First-principles data

We ran r2SCAN+rVV10 on Pt(001) on LiF(001) (rock salt structure) (remark: this method failed a lab check: a work of adhesion's change between two substrates) and found that its work of interfacial separation per unit area is 0.470 J/m², its work of adhesion (lesser of the work of separation and twice the metal surface energy) is 0.470 J/m² and its contact angle is 144 degrees.
We ran r2SCAN+rVV10 on Pnma Ca2SiO4(110) grown on I41/a CaMoO4(101) and found that its interface separation energy is 1.04 J/m², its shortest nearest-neighbor distance across the interface is 2.22 Å and its interface dipole Δ is -1.34 eV.